DFT results

formula & symmetry & functional & remark & result \\
\hline
orthorhombic CsKTe3 & Cmc21, No. 36 & PW91 & doubtful: it includes the strain energy of another functional's geometry & ΔE_f -0.83 eV atom⁻¹ \\
Hf2Zr2TiN5 & R-3m & PET-MAD-S 1.6 (machine-learned potential) & - & bulk modulus K 218 GPa \\